DFT results

1. amorphous SiO2 film with TiN(001) top and bottom electrodes and 1.7 × 10¹⁴ cm⁻² of extra oxygen, O atom (bonded to 2 Si at 1.62 to 1.71 Å with an angle of 96°; 2.5 Å from the defect's centre; 3.8 Å into the amorphous SiO2 from the electrode's outer plane) at interstitial H (2.0 Å into the amorphous SiO2 from the electrode's outer plane) in a stack: r²SCAN ΔSCF (remark: atoms' shifts narrowly missed their lab check; one small model of the interface; the shift's zero is unsure by a few tenths of an eV) O 1s CLS vs. the mean BE 3–5.5 Å from the metal in defect-free a-SiO2 -1.27 eV
2. gas-phase dissociative ionization e⁻ + SnCl2(PMe3) → SnCl(PMe3)⁺ + Cl + 2 e⁻: r²SCAN-D4//ωB97X-D3(BJ) (remark: not checked against measurements) thermochemical threshold at 0 K 9.99 eV
3. Chevrel-phase Mo6Se8Y, r2SCAN-relaxed structure: HSE06 + Boltzmann transport with a constant mean free path (remark: the same calculation in r2SCAN missed its lab check; the mean Hall coefficient's sign depends on the scattering that is assumed; so anisotropic that a polycrystal's value can lie far from the mean) single-band carrier concentration at 295 K from the absolute value of the mean RH 1.58 ×10²² cm⁻³, Hall mobility μH at 295 K per nanometer of mean free path 0.766 cm²/(V s)
4. SiFI3(ads) → SiFI2(ads) + I(ads) on Si-terminated NbSi2(10-12): RPBE//rev-vdW-DF2 (remark: not checked against measurements) reaction energy relative to isolated adsorbed species, without coadsorbate interactions -1.38 eV
5. bare alpha-Al2O3 (0001), B atom (bonded to 3 Cl, and to O of the surface) of intact adsorbed BCl3, surface concentration Γ = 0.73 nm⁻²: r²SCAN on r²SCAN+rVV10 geometries (remark: at best metastable, as a reacted form is lower; a bond of the surface opens) B Bader charge (ground state) 2.12 e, Bader charge on core-ionised B, counting the hole's positive charge 1.07 e, ΔN_Bader of the adsorbate (core-hole state minus ground state, overestimates charge transfer) 0.50
6. La-doped wurtzite Al0.75Sc0.25N with La on 16.7% of cation sites, (0001) growth plane, -1% biaxial strain, disorder represented by a single quasi-random Al28Sc12La8N48 supercell: r²SCAN+rVV10 (remark: this method missed its lab check) high-frequency dielectric constant perpendicular to the c axis 5.70, high-frequency dielectric constant parallel to the c axis 5.80
7. CH3N(CH)CH2(ads) → CH3N(CH)CH(ads) + H(ads) on IrAl(110) with mixed Al/Ir termination: optB88-vdW//rev-vdW-DF2 (remark: the same calculation in rev-vdW-DF2 missed its lab check) activation energy from the adsorbed reactant 0.95 eV
8. an O vacancy near the interface of amorphous HfO2 on amorphous In3GaZn2O8, 2.9 Å into the amorphous In3GaZn2O8 from interface 1, total charge +1, reaction: H in the O vacancy → the vacancy + H on a nearby anion: HISS (remark: one path at one site in one model; not checked against measurements) forward reaction barrier 1.40 eV
9. gaseous SiH(NEt2)2, name: bis(diethylamido)hydridosilicon: ωB97X-D3(BJ) Si–H distance (center to ligand) 1.508 Å, minimum center–ligand bond length r(Si–N) 1.721 Å, longest centre–ligand distance r_max(Si–N) 1.728 Å, smallest angle subtended at silicon by its hydrogen and nitrogen neighbours 103 deg, maximum bond angle θ(H-Si-N) 114 deg, nitrogen–silicon–nitrogen angle 109 deg
10. the gas-phase dissociative ionization e⁻ + SOF2 → SOF⁺ + F + 2 e⁻: r²SCAN-D4//ωB97X-D3(BJ) (remark: not checked against measurements) thermochemical threshold at 0 K 13.90 eV
11. amorphous sp² network of BN, one He atom, energetically preferred site in one glass model, centered 2.76 Å from the nearest atom of the unperturbed network, closest approach He–B at 2.76 Å: r²SCAN on r²SCAN+rVV10 geometries (remark: not checked against measurements; the glass is a bond-switching model) energy of solution from the gas phase (negative if energetically favourable) 0.04 eV
12. Pb2ZrTiO6 [R3m], interstitial H: DD-RSH-CAM (remark: a lower state may be missing; this method missed its lab check) (+1/0) charge transition level above the VBM 3.26 eV, (+1/0) charge transition level below the CBM 1.13 eV, (0/-1) charge transition level above the VBM 4.01 eV, (0/-1) charge transition level below the CBM 0.37 eV